Simulation summary

| compound | space group | case | functional | remark | result | measured |
|---|---|---|---|---|---|---|
| ordered In$_{0.2}$Ga$_{0.4}$Al$_{0.4}$As | I$\bar{4}$m2 | uniaxially strained by +1.5% along [110] | DFT-PBEsol | without LO-TO splitting | highest-frequency Γ mode without LO–TO splitting 370 cm-1 | - |
| Zn$_3$BeS$_4$ | P$\bar{4}$3m | - | r2SCAN+D3(BJ)-ATM | - | V/N 18.0 A^3/atom | - |
| MoV$_2$TiO$_6$ | R3 | biaxially strained by -1.2% in the (11$\bar{2}$0) plane | DFT (r2SCAN) | doubtful: the cells may be in different spin or electronic states, so their differences needn't come from the stated change | ⟨d$_{NN}$⟩ 1.961 Å; shortest bond length from Ti to its first coordination sphere 1.886 Å; longest center-to-vertex distance in the Ti coordination polyhedron 2.078 Å | - |
| In2Al2PSb2As | C2 | - | DFT-PBEsol | doubtful | average high-frequency dielectric constant 12.84; zero-frequency electronic refractive index (directional average) 3.584 | - |
| IrKCs$_2$Br$_6$ | Fm$\bar{3}$m | - | rev-vdW-DF2 | - | Poisson's ratio from the Hill-averaged bulk and shear moduli 0.276; longitudinal sound velocity v$_l$ (polycrystalline) 2.661 km/s; transverse acoustic velocity v$_T$ in polycrystalline form 1.481 km/s; θ$_D$ from elastic constants 150.1 K | - |
| AlB3N4 | P-4m2 | +3% uniaxial strain along [110] | DFT-PBEsol | without LO-TO splitting | highest-frequency Γ mode without LO–TO splitting 1142 cm-1 | - |
| AgNi2AlO4 | I-42m | - | DFT-PBEsol | - | largest single-site spin moment (m$_{max}$) 1.486 μ_B | - |
| Ag$_5$Pd | Cmmm | biaxially strained by +2.4% in the (100) plane | r2SCAN+D3(BJ)-ATM | - | V/N 16.8 A^3/atom | - |
| ordered Hg$_{0.2}$Cd$_{0.8}$S$_{0.2}$Te$_{0.8}$ | R3m | - | PET-MAD-S 1.6 (machine-learned potential) | - | bulk elastic modulus 41 GPa | - |
| V$_2$B$_3$ | Cmcm | biaxially strained by -2% in the (001) plane | DFT (r2SCAN) | - | min. optical phonon freq. at Γ (imag. as negative) 205.3 cm-1 | - |
| In$_9$MoNb$_2$ | Fmmm | - | DFT (r2SCAN) | - | V/N 20.6 A^3/atom | - |
| WV | Fd$\bar{3}$m | - | DFT-PBEsol | - | bulk elastic modulus 260 GPa | - |
| CuAg$_9$ | P4/mmm | - | EAM (force field) | without LO-TO splitting | highest-frequency Γ mode without LO–TO splitting 191 cm-1 | - |
| CrB | Cmcm | - | DFT (r2SCAN) | - | calculated band-gap energy 0.00 eV | band gap = 0 eV (orthorhombic, Bf type, metallic, no gap) |
| MgCd2Hg2Se5 | I-4m2 | - | vdW-DF | doubtful: the gap is so narrow that the bands may be crossed or inverted | calculated direct band gap 0.140 eV | - |
| Ag3SO4F | P-43m | - | DFT (LDA) | - | hole eff. mass (directional harmonic avg.) 1.247 m_0 | - |
| Ti3TaNb2W3Al3 | Imm2 | +2% biaxial strain in the (001) plane | hybrid DFT (HSE06) | - | energy relative to the unstrained structure 9.196 meV/atom; avg. in-plane stress (+ = tension) 4.513 GPa | - |
| HgCdCaF$_6$ | Imm2 | - | r2SCAN+D4 | doubtful | hole eff. mass (directional harmonic avg.) 3.297 m_0 | - |
| Co$_9$TiTa$_2$ | P$\bar{3}$m1 | biaxially strained by -1.5% in the (0001) plane | DFT (LDA) | - | average DOS within approximately ±0.4 eV of the Fermi level 1.211 states/eV per atom | - |
| calcium metaniobate (CaNb$_2$O$_6$) | C2/m | - | DFT-PBEsol | - | electron effective mass m* 1.17 m_0 | - |
| Si$_4$CGe$_3$ | Amm2 | - | BEEF-vdW | - | average DOS within approximately ±0.2 eV of the Fermi level 0.069 states/eV per atom | - |
| vanadium(II) oxide (VO) | P4/nmm | - | hybrid DFT (HSE06) | - | average DOS within approximately ±0.2 eV of the Fermi level 0.471 states/eV per atom; average electron speed at the Fermi level 5.173 10⁵ m/s | - |
| CdZn3Se2Te2 | Cm | - | hybrid DFT (HSE06) | - | enthalpy of formation -0.71 eV per atom | - |
| NaGeCl$_3$ | R3c | biaxially strained by +1.5% in the (0001) plane | DD-r2SCANH | - | calculated direct band gap 6.708 eV | - |
| BeSrAsH | P3m1 | - | hybrid DFT (HSE06) | - | V/N 16.2 A^3/atom | - |
| ordered Zn$_{0.5}$Hg$_{0.5}$Te | P3m1 | biaxially strained by +1.5% in the (11$\bar{2}$0) plane | DFT-PBEsol | - | energy relative to the unstrained structure 3.208 meV/atom; avg. in-plane stress (+ = tension) 1.119 GPa | - |
| SnZn$_2$AuCa | I4mm | - | DFT (r2SCAN) | - | average DOS within approximately ±0.2 eV of the Fermi level 0.397 states/eV per atom | - |
| GaCo$_3$Mg$_2$ | R$\bar{3}$m | - | DFT-PBEsol | without LO-TO splitting | highest-frequency Γ mode without LO–TO splitting 345 cm-1 | - |
| Al$_3$B$_2$P$_5$ | Imm2 | - | DFT-PBEsol | - | V/N 16.5 A^3/atom | - |
| Mn$_2$CaO$_5$ | Pmmn | - | hybrid DFT (HSE06) | - | calculated direct band gap 2.483 eV; largest single-site spin moment (m$_{max}$) 2.788 μ_B | - |
| PdSr$_3$Ba$_2$ | C2/m | - | hybrid DFT (HSE06) | - | calculated band-gap energy 0.00 eV | - |
| ordered Mg$_{0.6}$Zn$_{0.4}$Se | I$\bar{4}$m2 | uniaxially strained by +1% along [110] | DFT-PBEsol | - | static k value 8.4 | - |